Computed values

- (Gd, F)-codoped HfO2 in the antipolar Pbca structure (12.5% cation and 6.25% anion substitution, respectively), 0 GPa, Hf28Gd4O60F4 quasirandom supercell, single configuration: LDA (remark: not checked against measurements) relative energy with respect to the ferroelectric Pca2_1 phase -12.5 meV per formula unit
- ZrO2 (polar orthorhombic Pca2₁) doped with Sc on 12.5% of the cation sublattice and charge-balanced by vacancies on 3.12% of O sites, epitaxial constraint: polar phase (111), biaxial strain 0%, orientation of lowest energy for this phase, 1 SQS, Zr28Sc4O62: r2SCAN (remark: not checked against measurements; the polar phase is strongly distorted; the best-oriented polar phase is strongly distorted) ΔE vs. polar Pca21 film 0.0 meV per formula unit
- amorphous oxide of In and Ga in the atomic ratio 2:1, O atom (bonded to 2 In and 1 Ga; to 2 In and 2 Ga without the defect; 3.29 Å from the defect) at interstitial H (charge -1; as a hydroxyl; nearest metals Ga at 2.4 Å, In at 2.7 Å, In at 2.8 Å, Ga at 2.8 Å and In at 3.0 Å): HSE06 on r2SCAN geometries (remark: such values missed their lab check; a learned potential made the glass; it may ionize in a larger cell; metals trap two of the electrons, and in HSE06 such forms are almost never as stable as charge +1) ¹⁷O quadrupolar coupling constant C_Q 6.46 MHz
- rutile germanium dioxide, Al-for-Ge substitution paired with the O vacancy (Al_Ge–V_O), charge 0, spin 1/2, about C2v symmetry, nucleus: Al with 5 O at 1.77 to 1.86 Å, part of the defect, 3.72 Å from the atom with the most spin: DD-PBE0 on HSE06 geometries (remark: this charge is never the stable one) ²⁷Al CQ 5.87 MHz, atomic spin population (Voronoi partitioning) 0.035 electrons
- dimerized silicon (100)-(2×1) whose dimers each carry one hydrogen atom and one OH group, the latter always on the same side of the row, reaction O-H* + O-Sn(NMe2)3* → (O)2Sn(NMe2)2* + HNMe2 (later ligand exchange; following O-H* + Sn(NMe2)4 → O-Sn(NMe2)3* + HNMe2; the grafted Sn is bonded to one O of the surface), 1.18 nm² supercell: r2SCAN+rVV10 (remark: not checked against measurements; may be largely strain) energy of reaction including desorption of the gaseous product 0.37 eV, surface reaction energy before desorption of the gaseous product -0.27 eV, desorption energy of the gas-phase product 0.64 eV
- amorphous As2Se3, one HF molecule, at one cell's bottleneck, centred 2.19 Å from the nearest atom of the undisturbed glass, closest contact H to Se 2.60 Å, at the transition state: r2SCAN+rVV10 (remark: a learned potential made the glass; the gas only turns or shifts at the saddle; a lower path may be missing) QTAIM charge of the molecule -0.07 e, length of the intramolecular bond (r_intra) 0.949 Å, maximum atomic displacement of the glass 1.02 Å, glass strain energy 0.33 eV
- aqueous equilibrium [Au(H2O)2]⁺ + C10H12N2O8⁴⁻ ⇌ [Au(C10H13N2O8)(OH)]³⁻ + H2O, ligand, in any protonation state: ethylenediaminetetraacetate: ωB97M-V/SMD//B3LYP-D4 with 12 explicit outer waters (remark: this method missed its lab check; the method's mean absolute error on like measurements is 2.5 log units) log10 of the complex formation constant at 25 °C 13.8, standard reaction Gibbs energy at 25 °C -78.8 kJ/mol
- the reaction HCOOH* → HCO* + OH* on Ru(0001) precovered with 3.1 Me-amd per nm², 1.59 nm² cell, Me-amd: N,N'-dimethylacetamidinate: r2SCAN+rVV10//rev-vdW-DF2 (remark: not checked against measurements; an adsorbed state may be short-lived) reaction energy relative to isolated adsorbed species, without coadsorbate interactions -0.91 eV
- tantalum trialuminide in I4/mmm, No. 139, D0₂₂, (001)[110] shear, other stress components relaxed: r2SCAN lowest Christoffel eigenvalue ρv² over all propagation directions at 14% shear strain 44.3 GPa, lowest Christoffel eigenvalue ρv² over all propagation directions at 17.5% shear strain 30.9 GPa
- clean (110) surface of tungsten, one impact of a neutral 50 eV Ar atom, normal incidence, impact line 1.57 Å from one top W atom and 1.69 Å from another top W atom, slab at 0 K: PBEsol molecular dynamics (remark: not checked against measurements; one trajectory, not a mean) Ar projectile depth at deepest penetration (from the topmost host atom, positive downward) 0.81 Å, max. target-atom recoil energy 15.38 eV
- wurtzite AlN in P63mc, Zn on Al's site next to Zr on Al's site, charge -1, spin 1/2, about Cs symmetry, nucleus: Al with 4 N at 1.87 to 1.88 Å, 2.95 Å from the atom with the most spin, mean of 2 alike: HSE06 (remark: the isotropic part lacks core polarization) a_iso(²⁷Al) 13.7 MHz, ²⁷Al dipolar hyperfine coupling b (A∥ = a_iso + 2b) 0.56 MHz
- shorted capacitor of wurtzite Al0.67Sc0.33N (0001) on Pt(111) and under Ti(0001), 8 cation planes thick, ordered alloy with zigzag chains of the rarer cation, fcc Pt and hcp Ti strained to fit the film, single domain, polarized toward the top interface: r2SCAN+rVV10 (remark: not checked against measurements; an electrode reconstructed; an interface reacted) out-of-plane electric field Ez inside the film (negative if antiparallel to P) -3.6 MV/cm